DFT results

According to r2SCAN, intermetallic Fe<sub>8</sub>Co<sub>7</sub>Ni (No. 123) has an E<sub>form</sub> of -0.19 eV atom⁻¹.

At the r2SCAN level, Tl2Pb2O3 (C2/c) (temperature: 300) shows a lattice thermal conductivity κ<sub>L</sub> in the c direction at 300 K from the phonon BTE with the r2SCAN functional of 1.21 W m-1 K-1.